RPBE//rev-vdW-DF2 gives the reaction Mo(Cp)* + O* → Mo(cyclo[CCHCHCHCH])* + OH* on Mo(321) (remark: this method puts whole depositions too far uphill) an energy of reaction with all species adsorbed separately of 0.12 eV. HSE06-D3(BJ)//r²SCAN+rVV10 predicts that the ligand transfer F* + Zn(C2H5)2 → C2H5* + ZnF(C2H5), which hands C2H5 to a top Ga atom (originally bonded to 3 F and 2 O) on fluorinated β-Ga2O3(010), with 11.6 F per nm² (1.37 nm² cell) (remark: not checked against measurements; the product has a lower form; the surface is metastable, as it has a lower form) has a reaction energy from the separated reactants to the separated products of 0.35 eV and an E_des(product) of 2.30 eV. optB88-vdW//rev-vdW-DF2 predicts that the reaction Zr(cyclo[CCHCHCHCH])(N(CH3)2)3* → Zr(N(CH3)2)3* + cyclo[CCHCHCHCH]* on Si-terminated ZrSi2(021) (axes c < a < b) (remark: this method puts whole depositions too far uphill) has an energy of reaction with all species adsorbed separately of 0.01 eV. r²SCAN+rVV10 gives the reaction P (adatom) + As (top layer) → P (top layer) + As (adatom) (an adatom's exchange into the top layer) on unpassivated clean GaAs(110) surface (surface cell area 1.35 nm²) (remark: not checked against measurements) a ΔE_rxn of -0.05 eV. rev-vdW-DF2 gives the reaction Ti(NH3)F3* → Ti(NH3)F2* + F* on N/Ti-terminated TiN(100) (remark: this method puts whole depositions too far uphill) an energy of reaction with all species adsorbed separately of 0.72 eV. rev-vdW-DF2//r²SCAN+rVV10 predicts that the reaction H* + H* → H2(g) (recombinative desorption) at two bonded surface atoms (Ga-H and As-H) on otherwise clean (110)-oriented GaAs surface (surface cell area 1.35 nm²) (remark: not checked against measurements) has a reaction energy to the separated products of 0.00 eV, an energy of reaction to the adsorbed products (desorption not included) of -0.05 eV and an energy required to desorb the gaseous product of 0.05 eV. rev-vdW-DF2//r²SCAN+rVV10 predicts that the reaction Cl* + H* → HCl(g) (recombinative desorption) at the two atoms of one dimer (Ge-Cl and Ge-H) on otherwise H-covered Si(001)-2×1, with its top three layers of Ge (2.36 nm² cell) (remark: not checked against measurements) has a reaction energy to the separated products of 1.70 eV, an energy of reaction to the adsorbed products (desorption not included) of 1.44 eV and an energy required to desorb the gaseous product of 0.26 eV. r²SCAN+rVV10//rev-vdW-DF2 predicts that CH3OH(a) → CH2OH(a) + H(a) on the Al-terminated (001) face of θ-CuAl2 (remark: not checked against measurements) has an energy of reaction with all species adsorbed separately of 0.40 eV.